Simulation summary

Calculations on K2PrZr(PO4)3 (P213, cubic) with r²SCAN yield a density of 3.39 g/cm³.
With r²SCAN, we obtain for Sr3Rh2O7 (I4/mmm, tetragonal) a permittivity at 633 nm (ε1) of 5.9 and a permittivity at 633 nm (ε2) of 4.0.